DFT results

the learned potential PET-OMATPES (at r2SCAN+U+rVV10's structures) run on CaCrF5 (space group C2/c) finished: height by a learned potential above the mixture, or above the other try = 14 meV per atom, pressure by a learned potential at DFT's cell = 1 GPa